First-principles data

| crystal | space group | system | theory | remark | total spin population on the Pt atoms [electrons] | total spin population on the Si atoms [electrons] |
|---|---|---|---|---|---|---|
| diamond cubic Si | Fd-3m | Pt(Si) center, charge -1, spin 1/2, about C1 symmetry | DD-PBE0 on HSE06 geometries | not the lowest state that a search found; the ground state is unsure | 0.21 | 0.79 |